Computed values

[r²SCAN] low-density a-InGaZnO4 (ρ = 5.24 g/cm³), O atom (bonded to 1 In, 1 Ga and 1 Zn; 3.04 Å from the defect) at an O vacancy (charge +2; the missing O was bonded to 1 In, 1 Ga and 1 Zn; nearest metals In at 2.2 Å, Zn at 2.2 Å, Ga at 2.8 Å, Zn at 3.1 Å and In at 3.5 Å) (remark: not checked against measurements; a learned potential made the glass; includes a lasting rearrangement of the glass; without the cell's charged background, about 0.2 eV higher per unit of positive charge; with the core hole its sign may differ): initial-state O 1s binding-energy shift (relative to its element's mean in the defect-free film) = 0.13 eV, initial-state O 1s binding-energy shift (relative to the same atom without the defect) = 0.30 eV